Simulation summary

monoclinic GaInFeF₆ in C2 by r²SCAN+U -> hole mass (along a) 30 m_e
cubic CmTc₂O₈ in Fm-3m by DFT (r2SCAN) -> formation energy with spin-orbit coupling -1.973 eV/atom, states at Fermi level with spin-orbit coupling 0.41 per eV per atom
ZrTiMo in Imma by DFT (r2SCAN) -> elastic constant (C44) 44.9 GPa, elastic constant (C55) 16.8 GPa, elastic constant (C66) 34.9 GPa
cubic AlMn₄Ta in F-43m by DFT (r2SCAN) -> net magnetic moment 0.00 μB/atom
monoclinic InMnAc₂O₆ in C2/m by r²SCAN+U -> field gradient Vzz (Mn) -2.16 ×10²¹ V/m², field gradient's asymmetry (Mn) 0.49, quadrupole coupling size (Mn) 17.2 MHz, highest NQR line (Mn) 4.95 MHz, field gradient Vzz (In) -8.75 ×10²¹ V/m², field gradient's asymmetry (In) 0.41
tetragonal HgCdS₄C₄N₄ in I-4 by DFT (r2SCAN) -> electron mass (in the ab plane) 1.9 m_e, electron mass (along c) 2.8 m_e
LaPdGa2 in Cmmm by DFT (r2SCAN) -> shear modulus 44.3 GPa, Young's modulus 114 GPa, Poisson ratio 0.29, density 7.48 g/cm³, hydrostatic bulk modulus 89.8 GPa, universal anisotropy index 0.45
monoclinic Ba₂CoP₂O₈ in P2₁/c by r²SCAN+U -> gap slope with pressure -3.0 meV/GPa, calculated gap slope with log volume 0.23 eV, calculated least direct gap slope with log volume 0.23 eV, log moment slope with log volume 0.00, hydrostatic bulk modulus 76.3 GPa
triclinic Ba₃As₂O₆ in P-1 by DFT (r2SCAN) -> elastic constant (C11) 90.1 GPa, elastic constant (C12) 33.6 GPa, elastic constant (C13) 41.9 GPa, elastic constant (C22) 84.0 GPa, elastic constant (C23) 41.0 GPa, elastic constant (C33) 68.0 GPa
PuO(AsO4) in C2/c by r²SCAN shifted to the HSE06 gap -> onset of direct absorption at 1 per μm 3.19 eV, calculated onset above band gap 0.32 eV, onset of direct absorption at 10 per μm 3.82 eV, direct absorption at 589 nm 0.00 per μm, efficiency of an ideal solar cell 0.5 μm thick by direct absorption 3.0 %
monoclinic USrK₂Se₄ in P2/m by r²SCAN+rVV10 -> field gradient Vzz (Sr) 2.71 ×10²¹ V/m², field gradient's asymmetry (Sr) 0.76, quadrupole coupling size (Sr) 20.0 MHz, highest NQR line (Sr) 3.17 MHz
Sr2CaSbO6 in C2/m by DFT (r2SCAN) -> electrons per atom (filled shells, Sb 5s) 0.6, band centre from the Fermi level (filled shells, Sb 5s) -6.90 eV, electrons per atom (filled shells, Sb 5p) 1.0, band centre from the Fermi level (filled shells, Sb 5p) -3.77 eV, electrons per atom (filled shells, O 2p) 5.2, band centre from the Fermi level (filled shells, O 2p) -1.58 eV
orthorhombic ScCuGeTe₃ in Cmcm by r²SCAN+rVV10 -> interband ε2 (0.5 eV) 1.5, interband ε2 (0.75 eV) 1.6, interband ε2 (1 eV) 4.6, interband ε2 (1.25 eV) 5.3, interband ε2 (1.5 eV) 9.2, interband ε2 (2 eV) 24
monoclinic Li₆NIBr₂ in C2/m by r²SCAN with spin–orbit coupling -> r2SCAN gap with the coupling 2.99 eV
tetragonal Ag₂BaCl₈ in I422 by r²SCAN+rVV10 -> formation energy -1.11 eV/atom
tetragonal ReNCl₄ in I4 by r²SCAN+rVV10 -> energy above hull 108 meV/atom, cohesive energy 3.65 eV/atom, density 4.20 g/cm³, formation energy with spin-orbit coupling -0.633 eV/atom
tetragonal Ag₂ScY₂ in P4/mbm by DFT (r2SCAN) -> magnetisation 0.17 T, spin polarisation at Fermi level 0.0 %
orthorhombic MgSeO₄ in Cmcm by DFT (r2SCAN) -> formation energy -1.57 eV/atom; vs measured: MgSeO4 (phase not stated): formation enthalpy = -968.51 kJ/mol (298 K)
orthorhombic In₄AuPtSr₂ in Amm2 by DFT (r2SCAN) -> mean interband ε2 from 800 to 2500 nm 30
orthorhombic MoNaRb₂OF₅ in Fmm2 by hybrid DFT (HSE06) -> calculated least direct gap 2.16 eV
rhombohedral SnNa₈Si₆O₁₈ in R-3m by DFT (r2SCAN) -> nearest neighbours (Si–O) 1.58 Å, nearest neighbours (Sn–O) 2.05 Å, nearest neighbours (Na–O) 2.25 Å
Cs2MgF4 in I4/mmm by DFT (r2SCAN) -> hole mass (in the ab plane) 2.8 m_e, hole mass (along c) 14 m_e
tetragonal Bi₂AcO₄At in P4/mmm by DFT (r2SCAN) -> mean Bader charge (Bi) 1.79 e, mean Bader charge (Ac) 2.30 e, mean Bader charge (O) -1.32 e, mean Bader charge (At) -0.58 e
monoclinic Ti₄AgS₈ in C2/m by DFT (r2SCAN) -> width of hyperbolic range 0.08 eV, mean interband ε2 from 800 to 2500 nm 6.4
tetragonal Pd₂IrHf in P4/mmm by DFT (r2SCAN) -> reflectance (450 nm) 61 %, reflectance (550 nm) 54 %, reflectance (633 nm) 51 %, reflectance (650 nm) 50 %
orthorhombic AsPO₄ in Pnma by r²SCAN+rVV10 -> hole density of states mass 6.4 m_e, effective density of valence states at 300 K 4.1e+20 per cm³, distance to the next valence band 0.00 eV
monoclinic KCsGeTeS₂ in C2/m by DFT (r2SCAN) -> r2SCAN gap without the coupling 1.81 eV
monoclinic AcSrK₂O₄ in P2/m by DFT (r2SCAN) -> mean Bader basin volume (K) 20.2 Å³, mean Bader basin volume (Sr) 17.4 Å³, mean Bader basin volume (Ac) 22.0 Å³, mean Bader basin volume (O) 18.4 Å³
orthorhombic ZrRb₂SeS₂ in Cmcm by r²SCAN+rVV10 shifted to the HSE06 gap -> refractive index at 589 nm (along a) 2.18, refractive index at 589 nm (along b) 2.30, refractive index at 589 nm (along c) 2.46
orthorhombic O₂Bi₂F₆ in Cmce by r²SCAN+rVV10 -> quadrupole coupling size (O) 8.73 MHz, highest NQR line (O) 2.61 MHz
tetragonal ZrHfGe₂O₈ in I-4m2 by DFT (r2SCAN) -> electron density of states mass 0.56 m_e, effective density of conduction states at 300 K 1e+19 per cm³, distance to the next conduction band 0.66 eV, hole mass 2.6 m_e, hole density of states mass 4.3 m_e, effective density of valence states at 300 K 2.2e+20 per cm³
orthorhombic HfAg₂Cs₂Te₄ in C222 by hybrid DFT (HSE06) -> calculated least direct gap 2.56 eV, calculated band gap with spin-orbit coupling 2.08 eV, calculated least direct gap with spin-orbit coupling 2.53 eV